Calculated properties

| Crystal | System | Functional | Remark | Result |
|---|---|---|---|---|
| PF3* → PF2* + F* on Ru/Si-terminated RuSi(110) with the CsCl structure | - | harmonic transition-state theory on rev-vdW-DF2 | this method missed its lab check on barriers | log10(k1/s⁻¹), forward step, T = 200 °C 0.7; log10(k1/s⁻¹), forward step, T = 300 °C 2.8; log10(k1/s⁻¹), forward step, T = 400 °C 4.3; log10 of the site-normalized backward rate constant in s⁻¹ at unit coverages, 300 °C 2.7; log10 γ at 300 °C, γ = reaction probability per gas-surface collision -0.9 |
| step in which adsorbed Si2H6 and adsorbed Cl react to give adsorbed SiH3SiH2 and adsorbed HCl on Co/Si-terminated CoSi(100) | - | harmonic transition-state theory on r²SCAN+rVV10//rev-vdW-DF2 | the same calculation in rev-vdW-DF2 missed its lab check on barriers; the slab's lower magnetic state isn't used | lg(kf/s⁻¹) at 200 °C, site-normalised, unit coverages 4.1; lg(kf/s⁻¹) at 300 °C, site-normalised, unit coverages 5.6; lg(kf/s⁻¹) at 400 °C, site-normalised, unit coverages 6.7; log10 of the site-normalized backward rate constant in s⁻¹ at unit coverages, 300 °C 9.3 |
| the reaction AlCl2I* → AlClI* + Cl* on Al/Rh-terminated RhAl(110) | - | harmonic transition-state theory on r²SCAN+rVV10//rev-vdW-DF2 | the same calculation in rev-vdW-DF2 missed its lab check on barriers; a pose with a barely broken bond is lower; the saddle has no imaginary mode on a rigid slab | log10(k1/s⁻¹), forward step, T = 200 °C 12.4; log10(k1/s⁻¹), forward step, T = 300 °C 12.4; log10(k1/s⁻¹), forward step, T = 400 °C 12.4; log10 of the site-normalized backward rate constant in s⁻¹ at unit coverages, 300 °C 12.4 |
| SiH2I2* dissociation to SiH2I* + I* at the (111) surface of molybdenum | - | harmonic transition-state theory on rev-vdW-DF2 | this method missed its lab check on barriers; it probably has a faster way to split; no saddle, as the path falls straight to the products; a reactant or product has no intact minimum; further bonds break past the saddle | log10(k1/s⁻¹), forward step, T = 200 °C 10.3; log10(k1/s⁻¹), forward step, T = 300 °C 10.8; log10(k1/s⁻¹), forward step, T = 400 °C 11.1; log10 γ at 300 °C, γ = reaction probability per gas-surface collision 0.0 |
| reaction Ti(N(CH3)2)2(NH)Cl2* → Ti(N(CH3)2)2(HCl)NCl* on N/Ti-terminated TiN(100) | - | harmonic transition-state theory on optB88-vdW//rev-vdW-DF2 | the same calculation in rev-vdW-DF2 missed its lab check on barriers | log10(k1/s⁻¹), forward step, T = 200 °C -5.3; log10(k1/s⁻¹), forward step, T = 300 °C -2.0; log10(k1/s⁻¹), forward step, T = 400 °C 0.4; log₁₀ of the backward rate constant kb (s⁻¹) at 300 °C 12.0 |
| the reaction B2* → 2 B* on Ni/Si-terminated NiSi(111) | - | harmonic transition-state theory on r²SCAN+rVV10//rev-vdW-DF2 | the same calculation in rev-vdW-DF2 missed its lab check on barriers; the saddle has no imaginary mode on a rigid slab; the barrier may be too low, as DFT didn't follow the whole path | log10(k1/s⁻¹), forward step, T = 200 °C 8.2; log10(k1/s⁻¹), forward step, T = 300 °C 9.0; log10(k1/s⁻¹), forward step, T = 400 °C 9.5; log10 of the site-normalized backward rate constant in s⁻¹ at unit coverages, 300 °C 3.0 |
| reaction Al(N(CH3)3)* → Al* + N(CH3)3* on Rh(111) precovered with 11.9 AlF per nm² | periodic surface cell of 1.01 square nanometres | harmonic transition-state theory on optB88-vdW//rev-vdW-DF2 | the same calculation in rev-vdW-DF2 missed its lab check on clean surfaces' barriers; the layer rearranges into a higher form than its reference, and a lower one may exist; the search may have missed a lower arrangement of the layer; only an estimate, as no saddle converged | log10(k1/s⁻¹), forward step, T = 200 °C 10.4; log10(k1/s⁻¹), forward step, T = 300 °C 11.0; log10(k1/s⁻¹), forward step, T = 400 °C 11.4; log10 of the site-normalized backward rate constant in s⁻¹ at unit coverages, 300 °C 10.2 |
| the reaction Al(dmap)I2* → Al(dmap)I* + I* on Al/Ni-terminated NiAl(110) | dmap: 1-dimethylamino-2-propoxide | harmonic transition-state theory on optB88-vdW//rev-vdW-DF2 | the same calculation in rev-vdW-DF2 missed its lab check on barriers; a bond is so stretched that an adsorbate may be little more than its pieces; the barrier may be far too high, as the path may not begin at the reactant's lowest pose; the path may not begin at the reactant's pose; no saddle was found on the path | log10(k1/s⁻¹), forward step, T = 200 °C 7.1; log10(k1/s⁻¹), forward step, T = 300 °C 8.2; log10(k1/s⁻¹), forward step, T = 400 °C 9.1 |
| the reaction CH2OH* → CHOH* + H* on Si-terminated NiSi2(111) | - | harmonic transition-state theory on rev-vdW-DF2 | this method missed its lab check on barriers | log10(k1/s⁻¹), forward step, T = 200 °C -1.2; log10(k1/s⁻¹), forward step, T = 300 °C 1.2; log10(k1/s⁻¹), forward step, T = 400 °C 2.9; log10 of the site-normalized backward rate constant in s⁻¹ at unit coverages, 300 °C 7.9 |
| the reaction Nb(N(CH3)2)3* → Nb(N(CH3)2)2* + N(CH3)2* on Si-terminated NbSi2(10-12) | - | harmonic transition-state theory on r²SCAN+rVV10//rev-vdW-DF2 | the same calculation in rev-vdW-DF2 missed its lab check on barriers; the surface itself rearranges; the barrier may be too low, as DFT didn't follow the whole path | log10(k1/s⁻¹), forward step, T = 200 °C 3.0; log10(k1/s⁻¹), forward step, T = 300 °C 4.7; log10(k1/s⁻¹), forward step, T = 400 °C 6.0; log10 of the site-normalized backward rate constant in s⁻¹ at unit coverages, 300 °C 1.2 |
| splitting of chemisorbed WOF2 into adsorbed WF2 and an oxygen adatom on Si-terminated WSi2(112) with the tetragonal structure | - | harmonic transition-state theory on RPBE//rev-vdW-DF2 | - | log10(k1/s⁻¹), forward step, T = 200 °C 4.7; log10(k1/s⁻¹), forward step, T = 300 °C 6.1; log10(k1/s⁻¹), forward step, T = 400 °C 7.1; log10 γ at 300 °C, γ = reaction probability per gas-surface collision 0.0 |
| CH3C(CH2)CH3* dissociation to CH3C(CH2)CH2* + H* at the (10-15) surface of ruthenium | - | harmonic transition-state theory on r²SCAN+rVV10//rev-vdW-DF2 | the same calculation in rev-vdW-DF2 missed its lab check on barriers | log10(k1/s⁻¹), forward step, T = 200 °C 12.2; log10(k1/s⁻¹), forward step, T = 300 °C 12.3; log10(k1/s⁻¹), forward step, T = 400 °C 12.4; log10 of the site-normalized backward rate constant in s⁻¹ at unit coverages, 300 °C 5.4; log10 γ at 300 °C, γ = reaction probability per gas-surface collision 0.0 |
| conversion of adsorbed Ir(CH2CHCH2)(CO)3 and adsorbed oxygen into adsorbed Ir(CO)3 and adsorbed CH2CH(CH2)O on Ir(211) | - | harmonic transition-state theory on rev-vdW-DF2 | this method missed its lab check on barriers; the barrier may be far too high, as the path may not begin at the reactant's lowest pose; only an estimate, as no saddle converged; further bonds break past the saddle | lg(kf/s⁻¹) at 200 °C, site-normalised, unit coverages -2.0; lg(kf/s⁻¹) at 300 °C, site-normalised, unit coverages 0.8; lg(kf/s⁻¹) at 400 °C, site-normalised, unit coverages 2.7; log10 of the site-normalized backward rate constant in s⁻¹ at unit coverages, 300 °C -8.0 |
| the reaction SiI3* → SiI2* + I* on Si-terminated Mo3Si(110) | - | harmonic transition-state theory on rev-vdW-DF2 | this method missed its lab check on barriers | log10(k1/s⁻¹), forward step, T = 200 °C 11.0; log10(k1/s⁻¹), forward step, T = 300 °C 11.3; log10(k1/s⁻¹), forward step, T = 400 °C 11.5; log10 of the site-normalized backward rate constant in s⁻¹ at unit coverages, 300 °C 9.5 |
| the reaction Ti(CH3)Cl* → Ti(CH3)* + Cl* on Si-terminated C54-TiSi2(111) | - | harmonic transition-state theory on rev-vdW-DF2 | this method missed its lab check on barriers | log10(k1/s⁻¹), forward step, T = 200 °C 5.8; log10(k1/s⁻¹), forward step, T = 300 °C 7.2; log10(k1/s⁻¹), forward step, T = 400 °C 8.2; log10 of the site-normalized backward rate constant in s⁻¹ at unit coverages, 300 °C 10.9 |
| the reaction AlH(iPr-amd)* → Al(iPr-amd)* + H* on Al/Co-terminated CoAl(110) | iPr-amd: N,N'-diisopropylacetamidinate | harmonic transition-state theory on r²SCAN+rVV10//rev-vdW-DF2 | the same calculation in rev-vdW-DF2 missed its lab check on barriers; the program warned about an electronic state; the slab's lower magnetic state isn't used | log10(k1/s⁻¹), forward step, T = 200 °C 13.0; log10(k1/s⁻¹), forward step, T = 300 °C 13.1; log10(k1/s⁻¹), forward step, T = 400 °C 13.1; log10 of the site-normalized backward rate constant in s⁻¹ at unit coverages, 300 °C 12.5 |